Simulation summary

compound & space group & system & theory & remark & result \\
\hline
amorphous Sc2O3 & - & one H2 molecule, at one cell's bottleneck, in a ring of 4 Sc and 4 O atoms, centred 1.4 Å from the nearest atom of the undisturbed glass, closest contact H to O 1.59 Å & r2SCAN on r2SCAN+rVV10 geometries & not checked against measurements; a learned potential made the glass; bonds of the glass change; for the intact gas, which may also react with the glass; a lower path may be missing & percolation barrier for permeation through the glass, measured from the free gas 2.15 eV; energy barrier for diffusion along the easiest path through the glass (highest point minus lowest-energy site) 1.88 eV \\
a-In-Zn-O (cation ratio In:Zn = 1:2) & - & O atom (bonded to 3 In and 1 Zn at 1.99 to 2.47 Å), defect-free, quenched sample 3 & HSE06 on r2SCAN geometries & such values missed their lab check; a learned potential made the glass & ¹⁷O quadrupole coupling C_Q (eQV_zz/h) 1.10 MHz \\
bare (110) facet of GaP & - & etch step CH2F2(g) → CH2F (on 1 P) + F (on 1 Ga) (CH2F2 breaking its C-F bond), 1.25 nm² cell & r2SCAN+rVV10 & - & Bader atomic charge of the reacting gallium atom in the transition-state structure 1.09 e; Bader atomic charge of the reacting phosphorus atom in the transition-state structure -0.82 e; Bader atomic charge of the reacting carbon atom in the transition-state structure 0.86 e; Bader atomic charge of the reacting fluorine atom in the transition-state structure -0.67 e \\
product complex of the gas-phase ligand exchange Rh(EtCp)(cod) + AlH3 → RhH(cod) + AlH2(EtCp) & - & singlet; cod: 1,5-cyclooctadiene & ωB97X-D3(BJ) & - & ΔS(298 K, 1 bar) relative to separated reactants -146.3 J/(mol K); length of the extra rhodium-aluminum bond connecting the two reaction partners 2.44 Å; Rh-Al Mayer bond order (extra bond between the reactants) 0.52; length of the extra rhodium-hydrogen bond connecting the two reaction partners 1.69 Å; Rh-H Mayer bond order (extra bond between the reactants) 0.45; net charge of the first reactant fragment from Hirshfeld population analysis 0.06 e \\
a-In-Ga-O (cation ratio In:Ga = 1:1) & - & In atom (bonded to 5 O and 1 H; to 5 O without the defect; 2.12 Å from the defect) at interstitial H (charge -1; as H on metal; nearest metals In at 1.8 Å, In at 2.1 Å, In at 3.1 Å, Ga at 3.3 Å and Ga at 3.3 Å) & LAK on r2SCAN geometries & such values missed their lab check, which had only other elements; a learned potential made the glass; usually not the lowest form at this charge; includes a lasting rearrangement of the glass & ¹¹⁵In quadrupole coupling C_Q (eQV_zz/h) -244 MHz \\
H atom transfer from adsorbed CH3CHCH to the Al-terminated Ni2Al3(10-11) surface, leaving CH3CCH* & - & - & rev-vdW-DF2 & - & C-H bond length in the transition state (breaking bond) 1.75 Å; abs(ν_imag) at the TS, rigid slab 688 1/cm; net Bader charge of the adsorbate at the transition state -2.33 e; ΔZPE‡ (forward) -0.13 eV \\
H-adsorbed Ag(111) (θ = 4.6 H/nm², initially adsorbate-free surface) & - & removal of one surface atom as Ag(g), 0.86 nm² cell & rev-vdW-DF2//r2SCAN+rVV10 & not checked against measurements; an upper bound & removal energy at the easiest site found, with any ligands taken from the surface 3.44 eV \\
wurtzite ZnS with 41.7% Mg on the cation sublattice & - & stress-free, one quasi-random Zn28Mg20S48 cell, single domain & HSE06 & not checked against measurements & C11 106 GPa; C12 53 GPa; C13 44 GPa; C33 116 GPa; C44 24 GPa \\
Si0.5Ge0.5(100)-(2×1), with one Cl on each dimer atom & - & one impact of a neutral 35 eV Ar atom, incident along the normal, aimed at a point 0.1 Å from the middle of the widest gap between the top atoms, on a line that passes 1.85 Å from Ge 1.2 Å below the top and 0.23 Å from Ge 2.5 Å below the top, slab at 0 K & r2SCAN+rVV10 on r2SCAN geometries & not checked against measurements; the slab is thin for this impact; one trajectory, not a mean & energy of the relaxed post-impact slab and all outgoing species at rest, relative to the initial slab plus the isolated projectile 6.90 eV \\
the reaction N2O* → NO* + N* on Ir(111) precovered with 3.1 acac per nm² & - & 1.61 nm² cell, acac: acetylacetonate & RPBE//rev-vdW-DF2 & the layer has a lower arrangement that the search missed; the barrier may be far too high, as the path may not begin at the reactant's lowest pose; the search may have missed a lower arrangement of the layer & transition-state level on the energy profile, with the gas-phase reactant as zero 1.36 eV \\
boundary diffusion of Mg in fcc Rh along the Σ11 (113)[1-10] symmetric tilt boundary & - & - & PBEsol & the same calculation in r2SCAN missed its lab check & energy of Mg in the substitutional position above its ground-state configuration there 0.00 eV; ΔE(Mg_Rh–V_Rh) vs. the lowest-energy Mg configuration there 1.23 eV \\
WC & P-6m2 & O migration by the interstitial mechanism, in the fastest direction, nearly isotropic, under 1 bar of O2, as if the solution stayed dilute and no compound formed & PBEsol + harmonic transition-state theory on rescaled r2SCAN geometries and vibrations & not checked against measurements; a lower path may have been missed & log₁₀[Φ/(atoms m⁻¹ s⁻¹)] at 100 °C -48.3; log₁₀[Φ/(atoms m⁻¹ s⁻¹)] at 400 °C -18.7; log₁₀[Φ/(atoms m⁻¹ s⁻¹)] at 800 °C -4.9 \\
the reaction AlH3(N(CH3)3)* → AlH3* + N(CH3)3* on Al-terminated RuAl(100) precovered with 22.3 Ru per nm² & - & 1.07 nm² cell & harmonic transition-state theory on r2SCAN+rVV10//rev-vdW-DF2 & the same calculation in rev-vdW-DF2 missed its lab check on clean surfaces' barriers; the layer has a lower arrangement that the search missed; the program warned about an electronic state; the layer is metastable; may be too fast, as any rise to the separated fragments isn't counted & common logarithm of the reaction probability per molecule striking the surface from the gas at 300 °C 0.0 \\
the reaction SiH3Cl* → SiH2Cl* + H* on Si-terminated CoSi2(111) precovered with 6.3 CH2CHCH2 per nm² & - & 1.12 nm² cell & rev-vdW-DF2 & this method missed its lab check on clean surfaces' barriers; the barrier may be too high, as the path starts above the reactants' lowest state; the surface itself rearranges; the layer rearranges into a higher form than its reference, and a lower one may exist; the search may have missed a lower arrangement of the layer; a lower path may have been missed; DFT didn't follow the whole path & transition-state level on the energy profile, with the gas-phase reactant as zero 1.77 eV \\
Al2SiO5 on GaN(0001) & - & O atom (bonded to 1 Si at 1.66 Å and 1 Al at 1.70 Å with an angle of 148°; 3.3 Å from the defect's centre; 1.2 Å into the amorphous Al2SiO5 from the interface at the N face (000-1) of GaN) at an N dangling bond (backed by three Ga) with O in place of the N (charge 0; 1.2 Å into the GaN from the interface at the N face (000-1) of GaN) in a stack & r2SCAN ΔSCF on HSE06 geometries & atoms' shifts narrowly missed their lab check; one small model of the interface & O 1s chemical shift relative to the same atom in the absence of the defect -0.07 eV \\
clean Ru(0001) surface after addition of 11.9 O/nm² & - & recoil ejection of O from the surface, kick along the outward normal to the O atom, which has 3 O-Ru bonds to the surface and is outermost, 0.76 nm² cell at 0 K, one trajectory after a recoil of 5.392 eV & r2SCAN molecular dynamics & - & instantaneous restoring force experienced by O at time 7.06 fs 5.02 eV/Å; instantaneous restoring force experienced by O at time 16.97 fs 2.51 eV/Å; instantaneous restoring force experienced by O at time 32.61 fs 0.83 eV/Å; instantaneous restoring force experienced by O at time 53.61 fs 0.26 eV/Å \\
zinc(II) selenide & - & Vac_Zn defect, in its lowest form at each charge & HSEsol & not checked against measurements & lowest principal elastic dipole moment at charge 0 (positive sign: defect expands the lattice) -4.6 eV; second-largest principal component of the elastic dipole tensor for charge state 0 (positive if the defect expands the lattice) 0.6 eV; highest principal component of the elastic dipole tensor, P_max (charge state 0, positive for expansion of the host) 2.6 eV \\
(110) CuCl & - & reaction Cu(THF)* + Cl* → Cu vacancy + CuCl(THF)(g) at a top Cu atom (originally bonded to 3 Cl), 1.60 nm² cell & RPBE//r2SCAN+rVV10 & not checked against measurements; the whole slab distorted, so it may not be the real surface & ΔE_des of the etch product 0.14 eV \\
monolayer of MoS2, then modified (S replaced by 2 O: 11.5 per nm²) & - & recoil ejection of MoO4 from the surface, kick along the outward normal to the group MoO4 as a whole with ligands that it shared with its neighbours, which has 2 Mo-O and 3 O-Mo bonds to the surface and whose Mo lies 1.85 Å below the highest atom, 1.40 nm² cell at 0 K, one trajectory after a recoil of 24.06 eV, the departing fragment being the kicked atoms with any ligands that hung on them, less any that have broken away & r2SCAN molecular dynamics & - & maximum backward pull on the departing fragment 7.08 eV/Å; rise of the departing fragment at the peak restoring force 0.78 Å \\
unmodified RuO2 (110) surface & - & ordered monolayer of the alcohol C12H26O (R-OH → RO* + H*, R = dodecyl, H* on a surface anion), 5.1 molecules per nm², 2 per cell & optB88-vdW on rev-vdW-DF2 geometries & not checked against measurements; r2SCAN+rVV10's magnetism here may be an artefact; protons moved, so the layer isn't quite the equation's product; without spin, though the layer may be magnetic & per-molecule reaction energy ΔEr (from the uncoated surface and gaseous reactant, ΔEr < 0 favorable) -2.78 eV \\
hydroxylated anatase TiO2(001), with 4.7 terminal OH per nm² & - & C atom (bonded to 3 H and N; one of 2 alike) of intact adsorbed 1,3-dimethylimidazol-2-ylidene, coverage 0.78 per nm² & r2SCAN ΔSCF on r2SCAN+rVV10 geometries & the real surface's full reconstruction is left out; at best metastable, as a reacted form is lower & binding energy Eb of the carbon 1s level with respect to the vacuum level of the surface without adsorbates (calibrated to one measured line) 291.40 eV \\
hydroxylated (111)-oriented slab of bixbyite In2O3 with 3.4 bridged OH groups per nm² & - & O atom (in HO2; bonded to O, and to 2 In of the surface) of the adsorbed product of the step OH* + H2O2 → OOH* + H2O, coverage 0.56 per nm² & PBEsol ΔSCF on r2SCAN+rVV10 geometries & the product may have lower forms; less sure, as electrons probably drifted into a level that the hole pulls down & binding energy Eb of the oxygen 1s level with respect to the vacuum level of the surface without adsorbates (calibrated to one measured line) 536.34 eV; O 1s relative binding energy (substrate line set to zero) 2.29 eV \\
cleavage of the Si–N bond of the silicon nitride cluster model Si(NH2)3-NH2 by HF in aqueous solution & - & 4 further explicit waters, etchant at 1 mol/L, associative path & ωB97M-V/C-PCM//B3LYP-D4 & this method missed its lab check; the change with temperature is unreliable; ωB97M-V's Si-N barriers are far below those from measured etch rates & log10(k_Eyring/s⁻¹) per bond at 80 °C with 1 mol/L etchant 7.9 \\
wurtzite GaN & P63mc & Fe on Ga's site next to Ge on Ga's site, charge +1, spin 5/2, about Cs symmetry, nucleus: Ge with 4 N at 1.88 Å, part of the defect, 3.2 Å from the atom with the most spin & r2SCAN on HSE06 geometries & - & ⁷³Ge quadrupolar coupling constant -2.44 MHz; N↑ − N↓ in the atom's Voronoi cell 0.009 electrons \\